Computed values

We ran G₀W₀@r2SCAN + r2SCAN relaxation energies on P on O's site in MgZnO2 (space group Pmc21) (an ordered alloy, on the 2a site with 2 Mg + 2 Zn neighbours at a mean 1.98 Å) (remark: the host's gap may be too narrow; not converged with the cell's size; not checked against measurements) and found that its (0/−1) CTL above the VBM is 3.31 eV.